bare (111)-oriented copper surface, surface Cu atom (bonded to 9 Cu, and to O of the adsorbate; 0.1 Å above the adsorbate-free surface's top heavy atom; one of 6 alike) beside intact adsorbed RuO4, coverage 1.14 per nm² | RPBE ΔSCF on r2SCAN+rVV10 geometries (remark: its lab check passed, but had no case like this) | Cu 2p3/2 binding energy (referenced to the Fermi level, calibrated to one measured line): 932.42 eV | XPS chemical shift of Cu 2p3/2 from the substrate component: -0.39 eV